{"compound": "orthorhombic BaSnS3", "space_group": "Pnma, no. 62", "method": "HSE06", "theoretical energy gap [eV]": 1.7}
{"compound": "orthorhombic YSc2AlO6", "space_group": "Cmc21, no. 36", "method": "HSE06", "theoretical minimum direct energy gap [eV]": 6.22, "theoretical electronic band gap Eg with SOC included [eV]": 6.07}
{"compound": "TlPa3O8", "space_group": "R-3m", "method": "HSE06", "theoretical energy gap [eV]": 3.3}
{"compound": "rhombohedral Ca5O4S", "space_group": "R-3m, no. 166", "method": "r2SCAN", "magnetization M [μ_B/atom]": 0.0}
{"compound": "hexagonal MgRe2N4", "space_group": "P63/mmc, no. 194", "system": "elements: metals", "method": "r2SCAN", "lowest formation energy of an AB + BA antisite defect pair [eV]": 8.09}
{"compound": "trigonal ordered Mg0.8Cd0.2Te", "space_group": "P3m1, no. 156", "system": "(11-20)-oriented surface", "method": "the study of adsorption in HSE06+D4 (starting from r2SCAN+rVV10's structures)", "HSE06-D4 Ead of O [eV]": 1.06, "HSE06-D4 Ead of S [eV]": 0.29, "HSE06-D4 adsorption energy of O relative to that of S [eV]": 0.77}
{"compound": "BiSnTe3", "space_group": "R3m", "method": "RPBE", "remark": "on (0001)", "E_pzc from RPBE [V]": 0.15, "RPBE electric double-layer capacitance [μF/cm²]": 13.2}
{"compound": "triclinic BaAg23ZnNi7F48", "space_group": "P-1, no. 2", "method": "r2SCAN+U", "remark": "the magnetic order is undecided", "largest site-resolved magnetic moment [μ_B]": 1.69, "saturation magnetic polarisation Js [T]": 0.07, "energy of the lowest non-ferromagnetic order relative to the ferromagnetic state [meV per magnetic atom]": -46}